First-principles data

When AuHf7O16 (P1) is calculated with r²SCAN, the volume is 11.3 Å³/atom.
When triclinic Cd₈Zn₃OsTe₁₂ (No. 1) is calculated with r²SCAN, the volume is 32.7 Å³/atom.
When Cs4ZnO3 (P21/c) is calculated with r²SCAN, the volume is 26.5 Å³/atom.
We ran r2SCAN+rVV10 on monoclinic Ca₂Ni₃O₈ (No. 12) and found that its volume is 10.9 Å³/atom.
When LaNiZn (Pnma) is calculated with r²SCAN, the volume is 19.4 Å³/atom.
When Mg8Hg3SnSe12 (P1) is calculated with HSEsol, the volume is 27.0 Å³/atom.
We ran r²SCAN on monoclinic Mo₂P₃ (No. 12) and found that its volume is 15.5 Å³/atom.
When orthorhombic MgCuAl₃ (No. 51) is calculated with r2SCAN+rVV10, the volume is 16.4 Å³/atom.
We ran r²SCAN on Er3SbTe2 (Immm) and found that its volume is 28.5 Å³/atom.
When rhombohedral Mg₂ScSbO₆ (No. 146) is calculated with HSE, the volume is 10.9 Å³/atom.
When monoclinic InGa₂AlO₆ (No. 12) is calculated with r2SCAN+rVV10, the volume is 10.9 Å³/atom.
When La7LuCu16O32 (C2) is calculated with HSE, the volume is 11.8 Å³/atom.
We ran r2SCAN+rVV10 on cubic SiAs₄Te₈ (No. 216) and found that its volume is 30.9 Å³/atom.
When CaNi2Cu3 (Cmmm) is calculated with r²SCAN, the volume is 14.0 Å³/atom.
We ran r²SCAN on monoclinic AsTeSe (No. 12) and found that its volume is 29.9 Å³/atom.
When orthorhombic MnGa₂F₆ (No. 74) is calculated with r2SCAN+U, the volume is 16.0 Å³/atom.